Computed values

DFT (r2SCAN) gives CsAgIrF6 in C2 a size of the spin moment per iridium atom with spin-orbit interaction included of 0.04 μB and a total spin magnetic moment with spin-orbit coupling of 0.07 μB per formula unit.
DFT (r2SCAN) predicts that AcIrF₇ in P2₁, #4 has a size of the spin moment per iridium atom with spin-orbit interaction included of 0.23 μB and a total spin magnetic moment with spin-orbit coupling of 0.46 μB per formula unit.
DFT (r2SCAN) gives double perovskite La2CuIrO6 in P-1 a size of the spin moment per iridium atom with spin-orbit interaction included of 0.37 μB and a total spin magnetic moment with spin-orbit coupling of 1.55 μB per formula unit.
DFT (r2SCAN) predicts that Ba₃MgIr₂O₉ in P6₃/mmc, #194 has a size of the spin moment per iridium atom with spin-orbit interaction included of 0.35 μB.